Simulation summary

At the HSE06 level, orthorhombic NaSrSb (Pnma) shows a calculated least direct gap of 1.76 eV.
According to r²SCAN, cubic MgTi3O6 (Ia-3) (remark: the magnetic order is undecided) has a lead of parallel spins over the best other order of 1.4 meV per magnetic atom.
At the SCAN level, orthorhombic YCuO3 (Pnma) shows a calculated band gap of 0.51 eV.
At the r2SCAN+rVV10 level, monoclinic YZr2Te3 (C2/m) shows a formation energy of -1.14 eV/atom.
According to r²SCAN, the (101) surface of triclinic Na3AgSn2(OH)2F10 (P1) has a surface energy of 0.32 J/m2.
Measurements on NiF2 (P42/mnm) find a bulk modulus of 119 GPa. At the r2SCAN+rVV10 level, orthorhombic NiF2 (Pbcn) shows a bulk modulus of 124 GPa.
At the PBEsol level, orthorhombic ScCo2Tl (Pmma) (remark: the magnetic order is undecided) shows a net magnetic moment of 0.55 μB/atom.
At the r²SCAN level, trigonal HgGaAsPo (P3m1) shows a net magnetic moment of 0.00 μB/atom.
At the r²SCAN level, the (100) surface of Sc3MnC4 (Immm) shows a surface energy of 2.07 J/m2.
According to r²SCAN, Ni2In-type CaF2 has a net magnetic moment of 0.00 μB/atom.
At the HSE06 level, monoclinic AgCo2O4 (P2/c) shows a calculated band gap of 2.11 eV.
According to r2SCAN, by a search for non-collinear orders, K4Ag3SnF14 (R-3m) has a net moment with spins free to turn of 0.00 μB per formula unit.